First-principles data

We ran r2SCAN on CmIr2 (Fd-3m) and found that its volume dependence of the magnetic moment, ∂ln m/∂ln V is 0.15 and its B is 207 GPa.